Simulation summary

monoclinic Bi2InO4F [No. 12]
functional: r²SCAN
static dielectric constant ε0: 37.1

monoclinic NiFe2(PO4)2 [No. 14]
functional: r2SCAN+U and HSE06
static dielectric constant ε0: 6.9

triclinic BaV3(BO3)4 [No. 1]
functional: PBEsol+U
static dielectric constant ε0: 17.4

triclinic copper scandium oxide (Cu5Sc5O13) [No. 1]
functional: PBEsol+U
static dielectric constant ε0: 30.4

rhombohedral barium silver fluoride (Ba4AgF10) [No. 166]
functional: PBEsol+U
static dielectric constant ε0: 13.3

Sr7Hf(BO3)6 [R-3]
functional: r²SCAN
static dielectric constant ε0: 10.9

monoclinic SrPt(PO4)2 [No. 15]
functional: r²SCAN
static dielectric constant ε0: 7.7

trigonal CaCl2·6H2O [No. 150]
functional: r2SCAN and r2SCAN+rVV10
static dielectric constant ε0: 6.8